Calculated properties

compound & symmetry & theory & elastic modulus c$_{44}$ [GPa] & elastic modulus c$_{55}$ [GPa] & elastic modulus c$_{66}$ [GPa] \\
\hline
Ca5Ga6O14 & Cmc21 & r2SCAN meta-GGA & 47.8 & 24.4 & 30.9 \\